Calculated properties

cubic Mo (Im-3m), cleavage through a sheet of Mn on Mo sites in the (100) plane, Γ_Mn = 2.52 nm⁻² (1 per 4 primitive 2D cells), cell charge q = 0, cleaved between atomic planes spaced by 1.58 Å by r²SCAN+rVV10 on r²SCAN geometries (remark: not checked against measurements; r2SCAN probably overstates the clean faces' magnetism) => relaxed W_sep (total for the two surfaces) 6.95 J/m2